Relaxed structures from a DFT study of Si on Al's site next to interstitial H in AlAs (F-43m)

They can include metastable forms, forms that only their symmetry keeps from distorting, and reference structures, such as a clean host or a free molecule. Many lattices were held, and may come from another functional. Learned potentials proposed many of the starting structures, and made any amorphous part.

A supercell with the defect (31 Al, 32 As, 1 H and 1 Si atoms), relaxed in r2SCAN:
65
Lattice="0 0 11.3573 0 11.3574 0 -11.3574 0 0" pbc="T T T"
Al -2.835 2.835 0
Al -11.334 11.336 0.003
Si -5.328 5.328 0.352
H -4.439 4.44 1.239
As -9.937 1.425 1.423
As -4.272 1.418 1.408
As -7.16 4.237 1.442
As -1.419 4.271 1.408
As -9.951 7.119 1.403
As -4.237 7.161 1.442
As -7.12 9.95 1.403
As -1.423 9.938 1.421
Al -8.52 0.003 2.846
Al -2.848 0.006 2.83
Al -5.679 2.835 2.845
Al -0.008 2.848 2.83
Al -8.553 5.715 2.842
Al -2.836 5.68 2.844
Al -0.003 8.52 2.846
Al -5.716 8.553 2.842
As -1.43 1.429 4.25
As -7.092 1.403 4.275
As -9.937 4.255 4.254
As -4.271 4.271 4.262
As -7.11 7.109 4.256
As -1.404 7.093 4.275
As -9.939 9.939 4.262
As -4.256 9.937 4.254
Al -0.006 0.005 5.671
Al -8.521 2.831 5.676
Al -2.847 2.849 5.673
Al -11.334 5.676 5.699
Al -5.686 5.685 5.679
Al -8.521 8.522 5.695
Al -2.832 8.521 5.676
Al -5.673 11.336 5.701
As -9.94 1.414 7.096
As -4.255 1.426 7.1
As -7.121 4.274 7.087
As -1.422 4.258 7.098
As -9.907 7.088 7.128
As -4.276 7.12 7.086
As -7.086 9.908 7.128
As -1.414 9.94 7.096
Al -2.832 0.003 8.515
Al -5.716 2.837 8.484
Al -0.003 2.832 8.515
Al -2.837 5.716 8.483
Al -11.341 8.521 8.514
Al -8.522 11.341 8.514
Al -8.453 5.707 8.584
Al -5.707 8.452 8.584
As -7.11 1.423 9.927
As -1.404 1.404 9.943
As -4.237 4.237 9.876
As -9.951 4.275 9.916
As -1.423 7.109 9.927
As -9.908 9.907 9.948
As -4.275 9.95 9.916
As -6.943 6.943 10.093
Al -8.553 2.837 11.321
Al -8.453 8.452 11.329
Al -2.837 8.553 11.32
Al -5.685 0 11.351
Al -0.002 5.685 11.351

A supercell with the defect (31 Al, 32 As, 1 H and 1 Si atoms), relaxed in HSE06:
65
Lattice="0 0 11.3573 0 11.3574 0 -11.3574 0 0" pbc="T T T"
Al -2.841 2.841 0.002
Al -11.334 11.337 0.002
Si -5.32 5.321 0.359
H -4.429 4.428 1.255
As -9.936 1.426 1.422
As -4.272 1.418 1.407
As -7.157 4.241 1.437
As -1.419 4.272 1.408
As -9.95 7.121 1.401
As -4.241 7.158 1.438
As -7.122 9.95 1.402
As -1.423 9.938 1.42
Al -8.519 0.004 2.847
Al -2.847 0.006 2.829
Al -5.677 2.84 2.839
Al -0.008 2.847 2.83
Al -8.553 5.718 2.842
Al -2.841 5.677 2.839
Al -0.004 8.519 2.846
Al -5.719 8.553 2.842
As -1.43 1.429 4.25
As -7.09 1.406 4.273
As -9.937 4.256 4.252
As -4.272 4.272 4.261
As -7.11 7.109 4.258
As -1.407 7.09 4.272
As -9.94 9.939 4.262
As -4.256 9.937 4.252
Al -0.006 0.005 5.672
Al -8.521 2.831 5.674
Al -2.847 2.85 5.672
Al -11.334 5.677 5.699
Al -5.686 5.685 5.68
Al -8.522 8.523 5.696
Al -2.833 8.519 5.675
Al -5.673 11.336 5.7
As -9.941 1.415 7.096
As -4.256 1.426 7.099
As -7.123 4.276 7.086
As -1.423 4.258 7.098
As -9.906 7.087 7.129
As -4.278 7.121 7.087
As -7.085 9.908 7.128
As -1.417 9.94 7.096
Al -2.832 0.004 8.517
Al -5.719 2.837 8.483
Al -0.004 2.832 8.516
Al -2.837 5.718 8.483
Al -11.341 8.522 8.513
Al -8.523 11.34 8.512
Al -8.448 5.711 8.588
Al -5.711 8.448 8.588
As -7.11 1.42 9.926
As -1.407 1.408 9.946
As -4.242 4.241 9.878
As -9.95 4.277 9.914
As -1.421 7.109 9.927
As -9.907 9.907 9.948
As -4.277 9.95 9.914
As -6.933 6.933 10.103
Al -8.553 2.837 11.317
Al -8.449 8.448 11.325
Al -2.837 8.553 11.317
Al -5.685 -0.001 11.351
Al 0 5.685 11.351

A supercell with the defect (31 Al, 32 As, 1 H and 1 Si atoms), relaxed in PBEsol:
65
Lattice="0 0 11.3573 0 11.3574 0 -11.3574 0 0" pbc="T T T"
Al -2.847 2.844 0.003
Al -11.33 11.334 0.005
Si -5.33 5.331 0.348
H -4.42 4.421 1.258
As -9.938 1.428 1.426
As -4.277 1.419 1.404
As -7.165 4.24 1.439
As -1.422 4.276 1.402
As -9.955 7.123 1.4
As -4.24 7.168 1.438
As -1.422 9.938 1.422
As -7.126 9.954 1.4
Al -2.849 0.009 2.825
Al -5.677 2.844 2.835
Al -0.013 2.852 2.827
Al -8.559 5.718 2.841
Al -2.847 5.677 2.833
Al -5.72 8.559 2.841
Al -8.521 0.006 2.851
Al -0.006 8.52 2.85
As -1.433 1.432 4.246
As -7.085 1.406 4.274
As -9.937 4.252 4.253
As -4.276 4.276 4.259
As -7.114 7.114 4.254
As -1.406 7.084 4.272
As -9.941 9.939 4.266
As -4.252 9.938 4.251
Al -0.011 0.007 5.668
Al -8.523 2.826 5.675
Al -2.849 2.854 5.669
Al -11.329 5.674 5.703
Al -5.691 5.689 5.676
Al -8.521 8.524 5.7
Al -2.829 8.519 5.672
Al -5.67 11.333 5.704
As -9.943 1.409 7.097
As -4.252 1.428 7.098
As -7.126 4.278 7.082
As -1.422 4.257 7.098
As -9.897 7.083 7.137
As -4.28 7.124 7.082
As -7.079 9.9 7.136
As -1.413 9.939 7.095
Al -2.827 0.005 8.515
Al -5.72 2.837 8.477
Al -0.006 2.828 8.516
Al -2.837 5.719 8.476
Al -11.336 8.523 8.513
Al -8.522 11.335 8.513
Al -8.438 5.707 8.599
Al -5.706 8.438 8.598
As -7.114 1.425 9.922
As -4.24 4.24 9.869
As -9.955 4.278 9.912
As -1.425 7.114 9.922
As -4.279 9.955 9.911
As -1.407 1.407 9.952
As -9.899 9.899 9.954
As -6.906 6.907 10.131
Al -5.69 0.002 11.346
Al -8.559 2.838 11.317
Al -0.004 5.689 11.346
Al -8.439 8.438 11.33
Al -2.837 8.56 11.316

A supercell with the defect (31 Al, 32 As, 1 H and 1 Si atoms), relaxed in RPBE:
65
Lattice="0 0 11.3573 0 11.3574 0 -11.3574 0 0" pbc="T T T"
Al -2.845 2.843 0
Al -11.329 11.334 0.005
Si -5.329 5.329 0.35
H -4.427 4.428 1.25
As -9.937 1.426 1.427
As -4.276 1.417 1.404
As -7.169 4.239 1.44
As -1.42 4.275 1.403
As -9.953 7.124 1.4
As -4.239 7.171 1.439
As -1.421 9.939 1.422
As -7.126 9.953 1.4
Al -2.849 0.009 2.825
Al -5.678 2.842 2.837
Al -0.012 2.852 2.828
Al -8.559 5.72 2.842
Al -2.846 5.678 2.835
Al -0.006 8.52 2.85
Al -5.721 8.56 2.842
Al -8.52 0.005 2.851
As -1.432 1.431 4.246
As -7.084 1.403 4.276
As -9.937 4.252 4.253
As -4.276 4.275 4.263
As -7.113 7.113 4.255
As -1.405 7.084 4.272
As -9.941 9.939 4.266
As -4.252 9.938 4.252
Al -0.01 0.007 5.669
Al -8.521 2.826 5.674
Al -2.848 2.853 5.67
Al -11.329 5.674 5.702
Al -5.691 5.689 5.678
Al -8.522 8.524 5.7
Al -2.829 8.519 5.672
Al -5.669 11.331 5.705
As -9.942 1.41 7.096
As -4.252 1.427 7.099
As -7.127 4.278 7.083
As -1.421 4.257 7.098
As -9.899 7.083 7.136
As -4.28 7.125 7.082
As -7.08 9.9 7.136
As -1.414 9.939 7.095
Al -2.828 0.005 8.516
Al -5.721 2.837 8.476
Al -0.006 2.828 8.516
Al -2.837 5.72 8.476
Al -11.338 8.522 8.513
Al -8.522 11.336 8.512
Al -8.44 5.71 8.598
Al -5.71 8.438 8.598
As -7.114 1.425 9.923
As -4.239 4.239 9.865
As -9.954 4.279 9.912
As -1.426 7.113 9.924
As -4.279 9.954 9.911
As -1.405 1.405 9.951
As -9.899 9.899 9.953
As -6.909 6.907 10.129
Al -5.69 0.001 11.347
Al -8.56 2.837 11.317
Al -0.003 5.689 11.347
Al -8.44 8.439 11.326
Al -2.837 8.561 11.316
